When AgRhS2 (P21/m) is calculated with HSE06 with spin–orbit coupling, the Seebeck coefficient at zero doping and T = 900 K is -683 μV/K.
We ran r²SCAN+rVV10 with HSE06 band edges on orthorhombic LaYO$_{3}$ (100) on tetragonal Pb$_{2}$ZrTiO$_{6}$ (100) [perovskite (110)] and found that its conduction band offset (LaYO$_{3}$ relative to Pb$_{2}$ZrTiO$_{6}$) is 2.43 eV.
When orthorhombic Ba$_{4}$Rh$_{3}$Cu (Pmm2) is calculated with r2SCAN meta-GGA, the spin wave (SW) bandwidth W$_{SW}$ is 508 meV.
We ran r²SCAN+rVV10 on hexagonal BaSnSb (P-6m2) and found that its daylight transmittance of a 10 nm film is 38 %.
We ran r²SCAN with spin–orbit coupling on hexagonal V$_{4}$FeGaC$_{2}$ (P-6m2) and found that its Fe orbital magnetic moment (spin quantization axis along c) is 0.040 Bohr magnetons.
When tetragonal ZrTi$_{4}$Fe$_{5}$ (P4/mmm) is calculated with r2SCAN meta-GGA, the Curie temperature is 1200 K, the T$_{MF}$ is 1490 K, the paramagnetic Curie temperature θ$_{p}$ is 1450 K and the spin wave (SW) bandwidth W$_{SW}$ is 678 meV.
When Li4TaO5 (I4/m) is calculated with r2SCAN meta-GGA, the spin wave stiffness parameter D$_{sw}$ is 620 meV Å² and the A$_{ex}$ is 2.8 pJ/m.
We ran DD-RSH-CAM on K on Ba's site in double perovskite Ba2YSbO6 (Fm-3m) (remark: further charges may be stable) and found that its donor level (+/0) above E$_{v}$ is 1.31 eV and its donor level (+/0) below E$_{c}$ is 5.84 eV.
When monoclinic V$_{2}$RuPt$_{2}$ (C2/m) is calculated with r²SCAN with spin–orbit coupling, the m$_{orb}$(V) for M ∥ b is 0.017 Bohr magnetons, the m$_{orb}$(Ru) for M ∥ b is 0.035 Bohr magnetons, the m$_{orb}$(V) for M ∥ [4 0 −1] is 0.027 Bohr magnetons and the m$_{orb}$(Ru) for M ∥ [4 0 −1] is 0.034 Bohr magnetons.
We ran r²SCAN with spin–orbit coupling on BaMgAsF (P4/nmm) and found that its Seebeck coefficient along a at zero doping and T = 900 K is -340 μV/K and its S$_{c}$ (undoped, 900 K) is -1124 μV/K.
When a Cd$_{0.875}$Mg$_{0.125}$S$_{0.875}$Te$_{0.125}$/In$_{0.1875}$Al$_{0.8125}$P$_{0.5}$Sb$_{0.5}$ heterostructure grown on InP(110) is calculated with HSE06 with spin–orbit coupling (remark: this method failed a lab check: barrier for electrons), the conduction band offset (In$_{0.1875}$Al$_{0.8125}$P$_{0.5}$Sb$_{0.5}$ relative to Cd$_{0.875}$Mg$_{0.125}$S$_{0.875}$Te$_{0.125}$) is 0.804 eV.
When orthorhombic FeSe$_{2}$ (010) on rhombohedral ZnCO$_{3}$ (10-14) is calculated with r²SCAN+rVV10 with HSE06 band edges, the valence band offset (FeSe$_{2}$ relative to ZnCO$_{3}$) is 2.83 eV and the conduction band offset (FeSe$_{2}$ relative to ZnCO$_{3}$) is -1.46 eV.
We ran r²SCAN with spin–orbit coupling on tetragonal YMnPt$_{6}$ (P4/mmm) and found that its MAE per unit volume is 0.79 MJ/m³, its magneto-crystalline anisotropy energy E$_{MCA}$ is 0.64 meV per magnetic atom, its anisotropy field is 4.6 T, its magnetic hardness parameter κ is 2.33 and its BH_max limit is 37 kJ/m³.
We ran r2SCAN meta-GGA on tetragonal La$_{3}$Mg$_{2}$Ag (P4/mmm) and found that its Curie temperature is 23 K, its T$_{MF}$ is 32 K, its paramagnetic Curie temperature θ$_{p}$ is 5.4 K and its spin wave (SW) bandwidth W$_{SW}$ is 167 meV.
When rhombohedral CaLa$_{2}$MnO$_{6}$ (R-3) is calculated with r²SCAN with spin–orbit coupling, the orbital magnetic moment of manganese with spins along [−0.13 0.23 1] is -0.016 Bohr magnetons and the orbital magnetic moment of manganese with spins along [1 0.88 0] is -0.014 Bohr magnetons.
We ran r2SCAN meta-GGA on orthorhombic MgPtGe$_{2}$ (Cmcm) and found that its principal EFG component V$_{zz}$ at the Pt site is -2.09 ×10²¹ V/m² and its Pt-site field-gradient asymmetry parameter is 0.65.
When a vacancy on the sulfur sublattice (VS) in tetragonal AgIn$_{2}$AsS$_{2}$ (I-4m2) is calculated with HSE06 hybrid DFT, the transition level (2+/0) above E$_{v}$ is 0.35 eV and the transition level (2+/0) below E$_{c}$ is 0.45 eV.
When a neutral vacancy on the zirconium sublattice (VZr) in orthorhombic ZrMoSi (Pnma) (zirconium-rich environment) is calculated with r2SCAN meta-GGA (remark: ends as Mo on Zr's site, 3.4 Å from a vacancy of Mo), the energy of formation is 4.0 eV.
We ran r2SCAN meta-GGA on hexagonal Ti$_{4}$AuSnN$_{2}$ (P-6m2) and found that its principal EFG component V$_{zz}$ at the Au site is -34.2 ×10²¹ V/m², its Au-site field-gradient asymmetry parameter is 0.00, its magnitude of e²qQ/h at the Au site is 453 MHz and its max. NQR freq. (Au) is 226 MHz.
We ran HSE06 hybrid DFT on silver at an interstitial site (Ag$_{i}$) in amorphous Al$_{20}$La$_{20}$O$_{60}$ (remark: this method failed its lab check; a learned potential made the glass) and found that its standard deviation over sites of the +3/+2 transition level above the valence band edge is 0.65 eV and its standard deviation over sites of the +3/+1 transition level above the valence band edge is 0.24 eV.
When LaCoZn2 (Cmcm) is calculated with r2SCAN meta-GGA, the paramagnetic Curie temperature θ$_{p}$ is 69 K.
When orthorhombic RbPtPb$_{2}$ (Cmcm) is calculated with r2SCAN meta-GGA, the principal EFG component V$_{zz}$ at the Pt site is 12.9 ×10²¹ V/m² and the Pt-site field-gradient asymmetry parameter is 0.11.
When BiMgF6 (R-3) is calculated with r²SCAN shifted to the HSE06 gap, the computed onset energy in excess of the band gap E$_{g}$ is 0.25 eV, the direct-transition absorption onset at α = 10 × 10⁴ cm⁻¹ is 1.58 eV, the linear absorption coefficient (direct transitions, 589 nm) is 0.00 per μm and the theoretical maximum power conversion efficiency of a 0.5 μm thick solar cell from direct absorption is 7.0 %.
When the 197Au nuclear gamma resonance (NGR) spectrum of triclinic BaAu(HF$_{2}$)F$_{4}$ (P-1) is calculated with r2SCAN meta-GGA, the gold quadrupole splitting Δ is -2.01 mm/s, the principal EFG component V$_{zz}$ at the Au site is -18.1 ×10²¹ V/m² and the Au-site field-gradient asymmetry parameter is 0.52.